Simulation summary

ZrSiO4 glass, reaction Si-O + NH3 → Si-NH2 + H-O of one molecule with one Si-O bond, at one 1.64 Å bond picked for a low transition state, with the attacked Si bonded to 4 O, and the leaving O to 1 Si and 2 Zr at angles of 100° and 137° to the bond, with the molecule beside it, before it reacts; r2SCAN+rVV10 (remark: a learned potential made the glass; other bonds change too); distance of the departing oxygen atom from the attacked silicon atom: 1.64 Å; Si(attacked)–N(molecule) distance: 4.42 Å; N–H distance (N from the molecule, H the transferred atom): 1.02 Å; distance between the leaving O and the transferred H: 4.37 Å
BPSG with an atomic ratio B:P:Si = 3:2:14 (modeled as Si28B6P4O75), reaction Si-O + HBr → Si-Br + H-O of one molecule with one Si-O bond, reactant state with the molecule at the site, one scissile bond of 1.62 Å picked for a low-energy TS, attacked Si centre bearing 4 O, departing O bearing 2 Si at 137° to the scissile bond; r2SCAN+rVV10 (remark: the glass is a bond-switching model); distance of the departing oxygen atom from the attacked silicon atom: 1.62 Å; Si(attacked)–Br(molecule) distance: 4.43 Å; Br–H distance (Br from the molecule, H the transferred atom): 1.43 Å; distance between the leaving O and the transferred H: 4.54 Å
glassy SiO_x at x = 1.75 (Si40O70 structural model), reaction Si-O + HCl → Si-Cl + H-O of one molecule with one Si-O bond, at one 1.62 Å bond picked as typical, with the attacked Si bonded to 3 O and 1 Si, and the leaving O to 2 Si at an angle of 156° to the bond, in the product; r2SCAN+rVV10 (remark: the glass is a bond-switching model); distance of the departing oxygen atom from the attacked silicon atom: 3.11 Å; Si(attacked)–Cl(molecule) distance: 2.06 Å; Cl–H distance (Cl from the molecule, H the transferred atom): 2.75 Å; distance between the leaving O and the transferred H: 0.97 Å